Simulation summary

According to HSE06, a pair made of a P-on-Si substitution and a N interstitial (P_Si–N_i) in 4H-SiC (#186) (4H polytype, charge +1, spin 1/2, on the quasi-cubic site of Si, about C1 symmetry, nucleus: C with 4 Si at 1.86 to 1.88 Å, 2.83 Å from the atom with the most spin, mean of 2 alike) has a ¹³C isotropic hyperfine parameter a_iso of 13.3 MHz, an axial component b of the carbon-13 hyperfine tensor (A∥ = a + 2b) of 2.51 MHz, a local spin population from Voronoi analysis of 0.022 electrons, a s-projected spin magnetization within the atom's PAW sphere of 0.002 electrons and an atomic p spin population ρp (PAW sphere) of 0.011 electrons.
At the PBEsol on HSE06 geometries level, a vacancy of C in C (Fd-3m) (charge -1, spin 3/2, about Td symmetry, nucleus: C with 3 C at 1.50 Å, with the most spin, mean of 4 alike) shows a ¹³C isotropic hyperfine parameter a_iso of 79.5 MHz, an axial component b of the carbon-13 hyperfine tensor (A∥ = a + 2b) of 19.3 MHz and a local spin population from Voronoi analysis of 0.550 electrons.